First-principles data

[optB88-vdW//r2SCAN+rVV10] OH-covered m-HfO2(-111) (terminal hydroxyls: 2.3 nm⁻², bridging hydroxyls: 2.3 nm⁻²), reaction O-H* + Hf(NMe2)4 → O-Hf(NMe2)3* + HNMe2 (Hf(NMe2)4 = tetrakis(dimethylamido)hafnium) at a full inhibitor layer of (dimethylamino)trimethylsilane (bound by SiMe3(NMe2) + H* → SiC3H9* + C2H7N; 3.1 per nm²), less one molecule per cell,, 1.31 nm² cell (remark: not checked against measurements; a surface atom is drawn up, over an unknown barrier; the reference layer relaxed to a lower form): reaction energy from the separated reactants to the adsorbed products = -0.22 eV
[optB88-vdW//r2SCAN+rVV10] clean Mo(110), reaction C6H5* + H2 → C6H6 + H* at a full inhibitor layer of C6H6 (bound by C6H6 → C6H5* + ½ H2; 2.6 per nm²), 1.54 nm² cell (remark: r2SCAN+rVV10 missed its lab check on layers' densities and losses): reaction energy from the separated reactants to the adsorbed products = -1.00 eV, ΔEr for non-interacting reactants going to non-interacting products = 0.83 eV, E(separated products) − E(separated reactants), with the surface annealed = 0.72 eV, gaseous product desorption energy = 1.83 eV
[optB88-vdW//r2SCAN+rVV10] Si(100)-(2×1), with one H on each dimer atom, carrying the product of Si-H* + Ru(cymene)(chd) → Si-Ru(cymene)(chd·H)*, reaction Ru(cymene)(chd·H)* + H2 → RuH(cymene)* + chd·H2, 1.18 nm² cell (remark: not checked against measurements; the precursor's own reaction is doubtful): ΔEr for non-interacting reactants going to non-interacting products = -0.20 eV
[optB88-vdW//r2SCAN+rVV10] TiN(111), with a full layer of O in the places of the next N, and H on one O in three, reaction Ru(cymene)(chd) → C16H21Ru* + H* (by C-H scission; Ru(cymene)(chd) = (1,3-cyclohexadiene)(p-cymene)ruthenium), 0.93 nm² cell (remark: not checked against measurements): reaction energy from the separated reactants to the adsorbed products = 0.46 eV
[optB88-vdW//r2SCAN+rVV10] disordered RuO2 adlayer on Ru(0001) with surface OH coverage of 3.8 per nm² (model of native RuOx on Ru), reaction C5H7O2* + H* → Hacac at a full inhibitor layer of acetylacetone (enol) (bound by Hacac + OH* → C5H7O2* + H2O; 2.5 per nm²), 1.57 nm² cell (remark: r2SCAN+rVV10 missed its lab check on layers' densities and losses; its electronic state is in doubt; one patch of a glass that a learned potential made; other bonds change too): ΔE_rxn (adsorbed products) = 1.81 eV, reaction energy after desorption of the gaseous product = 2.97 eV, gaseous product desorption energy = 1.16 eV
[r2SCAN+rVV10] a-Al2O3 slab with 7.2 surface OH per nm², reaction O-H* + Ru(dmpd)2 → O-Ru(dmpd)* + Hdmpd (Ru(dmpd)2 = bis(2,4-dimethylpentadienyl)ruthenium), 2.22 nm² cell (remark: not checked against measurements; one patch of a glass that a learned potential made; the slab has a lower form): reaction energy from the separated reactants to the adsorbed products = -0.43 eV, ΔEr for non-interacting reactants going to non-interacting products = 0.39 eV, gaseous product desorption energy = 0.82 eV
[optB88-vdW//r2SCAN+rVV10] amorphous Si3N4 film surface with NH2 and NH site densities of 4.3 and 4.3 nm⁻², respectively, reaction [C2H4S2]H* + Ru(EtCp)2 → [C2H4S2]Ru(EtCp)* + EtCpH (Ru(EtCp)2 = bis(ethylcyclopentadienyl)ruthenium) at a full inhibitor layer of 1,2-ethanedithiol (bound by ethanedithiol + NH2* → C2H5S2* + NH3; 3.4 per nm²), less one molecule per cell,, 1.16 nm² cell (remark: not checked against measurements; its edge-sharing tetrahedra may be unusually reactive; one patch of a glass that a learned potential made; the reference layer relaxed to a lower form; the slab has a lower form): reaction energy from the separated reactants to the adsorbed products = -0.61 eV, ΔEr for non-interacting reactants going to non-interacting products = 1.53 eV
[r2SCAN+rVV10] clean Ru(0001), reaction [C3H4F3S]* + Ru(tmm)(CO)3 → [C3H4F3S]Ru(tmm)(CO)2* + CO (Ru(tmm)(CO)3 = tricarbonyl(trimethylenemethane)ruthenium) at a full inhibitor layer of CF3C2H4SH (bound by CF3C2H4SH → C3H4SF3* + ½ H2; 5.7 per nm²), less one molecule per cell,, 1.57 nm² cell (remark: not checked against measurements; other bonds change too; the reference layer relaxed to a lower form): reaction energy from the separated reactants to the adsorbed products = -0.56 eV
[rev-vdW-DF2//r2SCAN+rVV10] methyl-terminated amorphous SiO2 with residual OH (2.8 Si-CH3 and 1.4 OH per nm²), a model of SiOCH, reaction O-H* + Ru(acac)2(CO)2 → O-Ru(acac)(CO)2* + Hacac (Ru(acac)2(CO)2 = bis(acetylacetonato)dicarbonylruthenium) at a full inhibitor layer of acetic acid (bound by AcOH + OH* → C2H3O2* + H2O; 0.7 per nm²), 1.45 nm² cell (remark: not checked against measurements; one patch of a glass that a learned potential made; the slab may have a lower form): reaction energy from the separated reactants to the adsorbed products = 0.65 eV, ΔEr for non-interacting reactants going to non-interacting products = 1.47 eV
[HSE06-D3(BJ)//r2SCAN+rVV10] hydroxylated wurtzite ZnO(0001), with 5.6 bridging OH per nm², reaction O-H* + RuCp2 → O-Ru(C5H5)* + CpH (RuCp2 = bis(cyclopentadienyl)ruthenium), 1.08 nm² cell (remark: not checked against measurements; the polar slab has an unscreened field): reaction energy from the separated reactants to the adsorbed products = 0.75 eV, ΔEr for non-interacting reactants going to non-interacting products = 1.56 eV, gaseous product desorption energy = 0.81 eV
[optB88-vdW//r2SCAN+rVV10] a-MoO3 surface (4.1 OH nm⁻²) representing the native oxide of molybdenum, reaction O-H* + Ru(EtCp)2 → O-Ru(EtCp)* + EtCpH (Ru(EtCp)2 = bis(ethylcyclopentadienyl)ruthenium) at a full inhibitor layer of ethanol (bound by EtOH + OH* → C2H5O* + H2O; 3.4 per nm²), 1.46 nm² cell (remark: not checked against measurements; one patch of a glass that a learned potential made): reaction energy from the separated reactants to the adsorbed products = -1.04 eV, ΔEr for non-interacting reactants going to non-interacting products = 0.21 eV
[rev-vdW-DF2//r2SCAN+rVV10] Si0.5Ge0.5(100)-(2×1):H (1 H per dimer atom), reaction Ge-H* + PH2(tBu) → Ge-PH2* + isobutane (PH2(tBu) = (tert-butyl)phosphine), 1.22 nm² cell (remark: not checked against measurements; one random arrangement of the alloy): reaction energy from the separated reactants to the adsorbed products = -0.99 eV, ΔEr for non-interacting reactants going to non-interacting products = -0.80 eV, gaseous product desorption energy = 0.19 eV
[rev-vdW-DF2//r2SCAN+rVV10] AlN(0001), with NH2 on three in four of the top Al atoms and NH3 on the rest, reaction N-H* + MoOCl4 → N-MoOCl3* + HCl, 1.00 nm² cell (remark: not checked against measurements; the polar slab has an unscreened field): E(separated products) − E(separated reactants), with the surface annealed = -0.81 eV
[HSE06-D3(BJ)//r2SCAN+rVV10] amorphous WO3 with 4.1 OH per nm² (a model of tungsten's native oxide), reaction O-H* + MoCl5 → O-MoCl4* + HCl at a full inhibitor layer of trimethoxy(propyl)silane (bound by Si(nPr)(OMe)3 + H* → SiC5H13O2* + CH4O; 2.0 per nm²), less one molecule per cell,, 1.46 nm² cell (remark: not checked against measurements; its electronic state is in doubt; one patch of a glass that a learned potential made): ΔEr for non-interacting reactants going to non-interacting products = -0.60 eV
[optB88-vdW//r2SCAN+rVV10] clean Cu(111), reaction Hf(NMe2)4 → Hf(NMe2)3* + NMe2* (Hf(NMe2)4 = tetrakis(dimethylamido)hafnium) at a full inhibitor layer of isopropanol (bound by iPrOH → C3H7O* + ½ H2; 3.4 per nm²), less one molecule per cell,, 1.48 nm² cell (remark: not checked against measurements; the inhibitors move aside, over an unknown barrier): reaction energy from the separated reactants to the adsorbed products = 0.29 eV
[HSE06-D3(BJ)//r2SCAN+rVV10] wz-CoO(0001) with 5.7 bridging OH nm⁻², as a model of the native oxide on cobalt, reaction MoO2Cl2 → MoO2Cl* + Cl* at a full inhibitor layer of acetylacetone (enol) (bound by Hacac + OH* → C5H7O2* + H2O; 2.8 per nm²), 1.40 nm² cell (remark: not checked against measurements): reaction energy from the separated reactants to the adsorbed products = -2.44 eV